* Fm-3m MgO(100) with a R-3m Ti5Al2C3(0001) overlayer: r2SCAN+rVV10 with HSE06 band edges (remark: this method failed a lab check: a barrier's change between two metals on one substrate) electron barrier 2.21 eV, hole barrier 4.48 eV
* In0.4375Ga0.5625As0.6875P0.3125/In0.5Al0.5P on GaAs(001): HSE06 + spin-orbit coupling electron barrier from the first layer into the second 0.313 eV, hole barrier from the first layer into the second 0.749 eV, theoretical first layer's gap 1.14 eV, theoretical second layer's gap 2.20 eV
* amorphous SiO2 covered by W: r2SCAN with HSE06 band edges (remark: a learned potential made the glass; doubtful) hole barrier 5.00 eV
* Pm-3m SrMg(100)/Fm-3m LiF(100): r2SCAN+rVV10 (remark: this method failed a lab check: work of separation) work of separation 0.278 J/m²
* WC/Cd2SeTe(001) interface: r2SCAN with HSE06 band edges (remark: this method failed a lab check: a barrier's change between two contacts on one III–V crystal; this method failed a lab check: a barrier's change between two nitrides or other such compounds on Si or Ge) electron barrier -0.144 eV, hole barrier 1.24 eV
* Pnma NaMgF3(010)/P42/nmc HfO2(100): r2SCAN+rVV10 work of separation 1.29 J/m², shortest distance across 2.06 Å, interface dipole 0.00538 eV
* Fm-3m SnTe(100)/Ibam Ba2ZnSb2(010): r2SCAN+rVV10 work of separation 0.673 J/m², shortest distance across 3.07 Å, interface dipole 1.51 eV
* W4Re (I4/mmm): PBEsol net magnetic moment 0.00 μB/atom
* cubic In2OSc6 (Fm-3m), (1 1 1) surface: r2SCAN surface energy 1.10 J/m2
* Fm-3m NaCl(110)/Fd-3m ZnAl2O4(110) stack, fit 2: r2SCAN+rVV10 with HSE06 band edges valence offset (film less substrate) -0.660 eV, conduction offset (film less substrate) -0.0141 eV
* Im-3m Mo(110)/P42/mnm ZnSb2O6(100): r2SCAN+rVV10 shortest distance across 1.98 Å, interface dipole -1.34 eV
* P63mc ZnO(0001)B with a P-62m Pd2Si(0001) overlayer, fit 2: r2SCAN+rVV10 with HSE06 band edges (remark: this method failed a lab check: a barrier's change between two metals on one substrate) electron barrier 0.137 eV, hole barrier 2.38 eV
* Fm-3m KF(100)/I4/mmm Rb2HgO2(110) stack, fit 2: r2SCAN+rVV10 with HSE06 band edges valence offset (film less substrate) -2.84 eV, conduction offset (film less substrate) 2.17 eV
* Fm-3m Na2Se(110)/R-3m Ba3As2O8(01-12) stack, fit 2: r2SCAN+rVV10 with HSE06 band edges valence offset (film less substrate) 2.58 eV, conduction offset (film less substrate) -0.737 eV
* F-43m BeTe(110)/P-4m2 AlInP2(112) [zincblende (110)] stack: r2SCAN+rVV10 with HSE06 band edges valence offset (film less substrate) 0.418 eV, conduction offset (film less substrate) 0.614 eV
* junction between β-AlxIn1−xGaO3 (x = 0.75) and β-(AlxGa1−x)2O3 (x = 0.25) grown on β-Al0.5Ga1.5O3(001): a dielectric-dependent hybrid + spin-orbit coupling (remark: this method failed a lab check: barrier for holes) hole barrier from the first layer into the second -0.0223 eV
* Fm-3m K2SiF6(110) on Pnma CsPbBr3(010): r2SCAN+rVV10 work of separation 0.286 J/m², shortest distance across 2.78 Å, interface dipole -0.0630 eV
* Fm-3m TiN(100)/R-3m CuCrO2(1-102): r2SCAN+rVV10 (remark: this method failed a lab check: work of separation) work of separation 2.17 J/m²
* Fm-3m ScSb(100) on Pnma Sr2Ge(001): r2SCAN+rVV10 shortest distance across 2.85 Å, interface dipole 1.75 eV
* amorphous HfO2 covered by Ir3Hf: r2SCAN (remark: a learned potential made the glass; this method failed a lab check: effective work function on HfO₂) effective work function 4.25 eV
* orthorhombic BiInMgO6Zn (Pna21): HSE06 complexity factor of the electrons in HSE06 1, electron mass in HSE06, in the lightest direction 0.27 mₑ, electron mass in HSE06, in the heaviest direction 0.29 mₑ, least vertical distance from the electrons' band to the next, near its edge, in HSE06 1.63 eV, assured complexity factor of the electrons in HSE06 1, assured density-of-states mass of the electrons in HSE06 0.27 mₑ
* P63/mmc Tm(0001) on P-3m1 Li2CeN2(0001): r2SCAN+rVV10 shortest distance across 2.27 Å, interface dipole 2.09 eV
* Pm-3m TbHg(110)/Fm-3m LiBr(100): r2SCAN+rVV10 (remark: this method failed a lab check: work of separation) work of separation 0.413 J/m²
* Fm-3m NaF(100)/P63/mmc WS2(0001), fit 2: r2SCAN+rVV10 work of separation 0.254 J/m², shortest distance across 3.01 Å, interface dipole -0.448 eV